Calculated properties

When CuGd2NaS4 (Cmcm) is calculated with r2SCAN, the centre of gravity of the occupied S 3p states with respect to the top of the valence band is -2.80 eV.
When MnAg2SiSe4 (I-42m) is calculated with r²SCAN+rVV10, the centre of gravity of the occupied Se 4p states with respect to the top of the valence band is -3.07 eV.
We ran r²SCAN+rVV10 on Ge3Te2Se (P-3m1) and found that its centre of gravity of the occupied Te 5p states with respect to the top of the valence band is -3.46 eV, its 4p orbital population per Se atom (occupied states) is 4.3 and its centre of gravity of the occupied Se 4p states with respect to the top of the valence band is -3.75 eV.
When In2MnBr6Cl2 (C2/m) is calculated with r²SCAN+U+rVV10, the centre of gravity of the occupied Br 4p states with respect to the top of the valence band is -1.58 eV, the 3p orbital population per Cl atom (occupied states) is 5.5 and the centre of gravity of the occupied Cl 3p states with respect to the top of the valence band is -2.39 eV.